Calculated properties

According to r²SCAN, La3YO6 (Cm) has an excess enthalpy over a mechanical mixture of P$\bar{3}$m1 La$_2$O$_3$ and P$\bar{3}$m1 Y$_2$O$_3$ of 19.90 meV/atom.
At the vdW-DF3-opt2 level, a (110)-oriented film of Sc$_2$HfGa (about 9 Å thick (on the ordered crystal's own axes)) shows a workfunction of 3.9 eV.
According to r²SCAN+D3(BJ), an ultrathin sheet of HfTiSe$_3$Te (#6) (1 layer) has a formation energy per atom of -1.2 eV atom⁻¹.
At the HSE06 level, MgCdS2 (Cm) shows a formation energy per atom of -1.1 eV atom⁻¹.
At the vdW-DF3-opt2 level, the (0001) surface of YGa$_3$ (#166) (9.2 Å film) shows an electronic DOS in a window of about ±0.2 eV centered on the Fermi energy of 0.723 states/eV per atom.
According to SevenNet-0 (machine-learned potential), Ru-site Zn in marcasite-type ruthenium dinitride (1 in 8) has a substitution energy E$_{sub}$ of -0.3 eV.
According to LDA, the neutral C interstitial in CaPtSn (#157) (27-atom cell) has an electronic DOS in a window of about ±0.4 eV centered on the Fermi energy of 0.482 states/eV per atom.
According to GGA-PBEsol, a (010)-oriented film of Y$_7$Pd$_2$S$_2$ (about 15 Å thick (on the ordered crystal's own axes), with La for the outermost Y) has an electronic DOS in a window of about ±0.2 eV centered on the Fermi energy of 1.140 states/eV per atom.
According to r²SCAN, Nb-site Cd in cubic double perovskite strontium aluminum niobate (1 in 4) has a total magnetic moment per cell of 3 Bohr magnetons and a largest local magnetic moment (spin contribution) of 0.287 Bohr magnetons.
At the MS-B86bl level, the (100) surface of strontium trisulfide (SrS$_3$) (#41) (6.7 Å film) shows a surface energy per unit area of 0.2 J/m2.
According to rVV10, an ultrathin sheet of In$_2$Ga$_2$Se$_5$Te (#8) (1 layer) (remark: doubtful) has an ionization potential (IP) of 5.8 eV.
According to GGA-PBEsol, CoCu$_2$ (#187) has a formation energy per atom of 0.1 eV atom⁻¹.
At the GGA-PBEsol level, La2Sr2Zn (Fmmm) shows a cell volume per atom of 37 Å³ per atom.
According to GGA-PBEsol, Ti-site Mo (next to 12 Co, 2 Ta and 2 Ti) in Ti$_3$TaCo$_8$ (#115) (1 in 6) has an electronic DOS in a window of about ±0.4 eV centered on the Fermi energy of 1.441 states/eV per atom, a near-E$_F$ spin polarization of -10.11 % and a largest local magnetic moment (spin contribution) of 0.390 Bohr magnetons.
At the PBEsol+DMFT level, T′-La2CuO4 (I4/mmm) shows a largest long-lived d-shell local moment in the paramagnetic state of 0.152 Bohr magnetons and a highest instantaneous on-site magnetic moment of the d electrons of 0.728 Bohr magnetons.
According to HSEsol, the (110) surface of CaAuGa (#12) (7.8 Å film) has a workfunction of 4.3 eV.
According to LDA, In6Ga2Bi (C2/m) (remark: doubtful: it includes the strain energy of another functional's geometry) has a formation energy per atom of 0.1 eV atom⁻¹.
According to r²SCAN+SOC, the (101) surface of Ta$_2$Rh$_2$In (#139) (9.3 Å film) has an electronic DOS in a window of about ±0.2 eV centered on the Fermi energy of 0.813 states/eV per atom.
At the r²SCAN+rVV10 level, Se-site Cl (site 4 of 5) in Zr$_2$Pt$_3$Se$_{10}$ (#164) (1 in 30) shows a substitution energy E$_{sub}$ of -0.7 eV.
At the HSE12 level, a neutral vacant W site in TaW$_4$ (#87) (25-atom cell) shows an electronic DOS in a window of about ±0.4 eV centered on the Fermi energy of 0.369 states/eV per atom.
At the r²SCAN level, the (311) surface of L1₂-ordered Pd$_3$Ag (10.6 Å film) shows a workfunction of 4.8 eV.
At the sX-LDA level, the (010) surface of PbCdSnTe$_3$ (#44) (12.6 Å film) (remark: doubtful: this k-mesh is coarse for a metal) shows a CBM depth below vacuum of 4.3 eV.
At the vdW-DF3-opt1 level, the (11$\bar{2}$0) surface of InGa$_2$N$_2$As (#156) (7.1 Å film) shows a computed VBM–CBM gap of 0.5 eV.
At the r²SCAN level, the (10-10) surface of Ta2NbC3 (P-3m1) (8.2 Å film) shows an avg. NN distance r$_{NN}$ of 2.083 Å, a slab thickness d between the centres of the outermost atoms of 6.997 Å and a shortest interatomic contact of 1.997 Å.